{"compound": "Tl2Y2S3O", "space_group": "Pm", "system": "+2% biaxial strain in the (001) plane", "method": "DFT (PBEsol)", "electron effective mass m* [mₑ]": 0.67}
{"compound": "SnZn4SiO8", "space_group": "#216", "method": "DFT (PBE)", "electron effective mass m* [mₑ]": 0.23}
{"compound": "ZnCd2BeSe4", "space_group": "#6", "system": "-0.75% biaxial strain in the (100) plane", "method": "PBE+D3", "electron effective mass m* [mₑ]": 0.11}
{"compound": "ScIn2GaN4", "space_group": "P3m1", "method": "WC", "electron effective mass m* [mₑ]": 0.14}
{"compound": "V3In3N8", "space_group": "#6", "system": "+3.6% biaxial strain in the (001) plane", "method": "DFT (LDA)", "electron effective mass m* [mₑ]": 0.92}
{"compound": "W4S7Se", "space_group": "P3m1", "method": "PBE+D3(BJ)", "electron effective mass m* [mₑ]": 0.55}
{"compound": "orthorhombic ZnGeN2", "space_group": "Pna21", "system": "-1.5% uniaxial strain along [010]", "method": "DFT (PBE)", "electron effective mass m* [mₑ]": 0.17}
{"compound": "Ca6As2Cl3Br3", "space_group": "#115", "method": "DFT (PBEsol)", "electron effective mass m* [mₑ]": 0.39}
{"compound": "In8TeSSe6", "space_group": "#160", "system": "-3% biaxial strain in the (0001) plane", "method": "PBEsol+D3(BJ)", "electron effective mass m* [mₑ]": 0.10}
{"compound": "AlPO4", "space_group": "I-4", "method": "GLLB-SC", "electron effective mass m* [mₑ]": 0.61}
{"compound": "Ga2InLuO6", "space_group": "#164", "method": "LAK", "electron effective mass m* [mₑ]": 0.32}
{"compound": "Ti2BaCaO6", "space_group": "#123", "method": "PBEsol+U", "electron effective mass m* [mₑ]": 0.60}
{"compound": "BaSnS3", "space_group": "P63/mmc", "method": "revPBE", "electron effective mass m* [mₑ]": 0.73}
{"compound": "27R-SiC", "space_group": "#160", "system": "+1.6% uniaxial strain along [11-20]", "method": "DFT (PBE)", "electron effective mass m* [mₑ]": 0.38, "experiment": "unstrained SiC (phase not stated): electron mass 0.6 m_e"}
{"compound": "ZnCdGe4O10", "space_group": "#38", "method": "DFT (r2SCAN)", "electron effective mass m* [mₑ]": 0.24}
{"compound": "AlF3", "space_group": "#167", "system": "on the lattice of CrF3", "method": "WC", "electron effective mass m* [mₑ]": 0.54}